Calculations on a Si dangling bond (backed by two Si and one O) with added O near the interface of SiO2 on Si0.75Ge0.25(001) strained to Si (0.8 Å from interface 2 on the Si$_{0.75}$Ge$_{0.25}$ side) with HISS (remark: one site in one model; the site was built around H, so may be tight; a lower structure may be missing; the passivant also bonds to other atoms; not checked against measurements) yield a binding energy (positive if bound) relative to a free O atom (charge +1 before and after) of 5.26 eV, a binding energy (positive if bound) relative to a free O atom (charge 0 before and after) of 5.73 eV, a binding energy (positive if bound) relative to a free O atom (charge -1 before and after) of 6.83 eV, a binding energy (positive if bound) relative to a free O atom (Fermi level at the VBM of Si0.75Ge0.25) of 5.31 eV, a binding energy (positive if bound) relative to a free O atom (Fermi level at mid-gap of Si0.75Ge0.25) of 5.96 eV and a binding energy (positive if bound) relative to a free O atom (Fermi level at the CBM of Si0.75Ge0.25) of 6.55 eV.